{"formula": "HfZr2SiO8", "sg": "Pmmm", "case": "at 7.5 GPa", "xc": "mBJ", "electron band mass [m_e]": 0.76}
{"formula": "RbKNb2O6", "sg": "P4/mmm", "xc": "r2SCAN meta-GGA", "electron band mass [m_e]": 0.42}
{"formula": "HfMg4O8Ti", "sg": "P222_1, no. 17", "xc": "MS2", "remark": "doubtful", "electron band mass [m_e]": 5.15}
{"formula": "4H-ZnS", "sg": "P63mc", "case": "+1.5% biaxial strain in the (0001) plane, other dimensions held", "xc": "r2SCAN meta-GGA", "electron band mass [m_e]": 0.19, "experimental value": "unstrained ZnS (phase not stated): electron mass = 0.28 m_e (300 K)"}
{"formula": "Ba2HfZrO6", "sg": "P4/mmm", "case": "on the lattice of Pb2HfZrO6", "xc": "DFT (PBEsol)", "electron band mass [m_e]": 0.46}
{"formula": "N2OTi2", "sg": "Cmc2_1, no. 36", "xc": "DFT (PBE)", "electron band mass [m_e]": 0.93}
{"formula": "Ag2BaGeS4", "sg": "I-42m, no. 121", "case": "biaxially strained by +3% in the (001) plane", "xc": "LAK", "electron band mass [m_e]": 0.25}
{"formula": "ilmenite AgO3Sb", "sg": "R-3, no. 148", "xc": "r2SCAN meta-GGA", "electron band mass [m_e]": 0.25}
{"formula": "N8Si3Ti3", "sg": "P-6, no. 174", "xc": "DFT (PBE)", "electron band mass [m_e]": 1.18}
{"formula": "MgO", "sg": "Fm-3m", "case": "+3% uniaxial strain along [111], other dimensions held", "xc": "DFT-LDA", "electron band mass [m_e]": 0.35}
{"formula": "Au3NbSe4", "sg": "P-43m, no. 215", "xc": "DFT (PBE)", "electron band mass [m_e]": 0.20}
{"formula": "ordered Mg0.5Zn0.5O", "sg": "C2/m, no. 12", "case": "under uniaxial strain of -3.6% in the [100] direction", "xc": "PBE+D3", "electron band mass [m_e]": 0.28}
{"formula": "K2MgHfO4", "sg": "C2/m", "case": "-1% uniaxial strain along [001]", "xc": "DFT (PBEsol)", "electron band mass [m_e]": 0.74}
{"formula": "Ag2AlInTe4", "sg": "I-4, no. 82", "xc": "r2SCAN meta-GGA", "electron band mass [m_e]": 0.11}
{"formula": "Ge8S3Se4Te", "sg": "Pm", "case": "+4.5% shear strain between [001] and [010]", "xc": "rev-vdW-DF2", "electron band mass [m_e]": 0.24}
{"formula": "Pb8S2Se3Te3", "sg": "Pmm2", "case": "+1% uniaxial strain along [001]", "xc": "DFT (PBE)", "remark": "doubtful", "electron band mass [m_e]": 1.19}
{"formula": "AsB2Ga2N3", "sg": "Pmm2, no. 25", "case": "P = 4 GPa", "xc": "DFT-LDA", "electron band mass [m_e]": 0.42}
{"formula": "MoWO6", "sg": "P4mm", "case": "-1.2% uniaxial strain along [110]", "xc": "DFT (PBE)", "remark": "doubtful: the cells may differ in a second way, such as a distortion that only some of them made, so their differences needn't come from the stated change", "electron band mass [m_e]": 0.32}
{"formula": "O6ScY3", "sg": "P3m1, no. 156", "case": "lattice parameters set to La3ScO6 values", "xc": "DFT (PBE)", "electron band mass [m_e]": 1.26}
{"formula": "BLiS2", "sg": "P3m1, no. 156", "case": "under uniaxial strain of +2% in the [0001] direction", "xc": "r2SCAN meta-GGA", "electron band mass [m_e]": 0.39}
{"formula": "Al3AsSb2", "sg": "I-4m2, no. 119", "xc": "DFT (PBE)", "electron band mass [m_e]": 0.10}
{"formula": "ordered Cd0.5Zn0.5Te", "sg": "P3m1, no. 156", "case": "under biaxial strain of +1.6% in the (0001) plane, other dimensions fixed", "xc": "DFT (PBE)", "electron band mass [m_e]": 0.05}
{"formula": "AsHg3ISe4", "sg": "P6_3mc, no. 186", "case": "P = 1.5 GPa", "xc": "RPBE", "remark": "doubtful: the k-points may have missed a band edge, or a crossing of bands", "electron band mass [m_e]": 0.18}
{"formula": "CdMg3O6Zn2", "sg": "P3m1, no. 156", "case": "P = 2.5 GPa", "xc": "DFT (PBEsol)", "electron band mass [m_e]": 0.30}